{"formula": "interstitial O near the interface of SiO2 on the polar faces of GaN", "case": "3.0 Å into the GaN from interface 1, the Ga face, (0001), of GaN against SiO2, bonded to 4 Ga at charge +2, bonded to 3 Ga + 1 N at charge 0", "xc": "HISS", "remark": "one site in one model; shallow levels aren't counted; includes a wider rearrangement of the stack; the defect moves or rebonds away from this site", "stable charge state at the VBM of GaN [e]": 2, "q (EF at GaN CBM) [e]": 0.00}
{"formula": "near-interface Ga dangling bond (three N neighbours) with an extra Br, Si3N4 on polar-face GaN", "case": "in the GaN, 0.6 Å away from interface 1 with Si3N4, gallium face (0001)", "xc": "HISS", "remark": "one site in one model; shallow levels aren't counted; a lower structure may be missing; the passivant also bonds to other atoms; the carrier is trapped on other atoms nearby", "stable charge state at the VBM of GaN [e]": 1, "q (EF at GaN CBM) [e]": 0.00}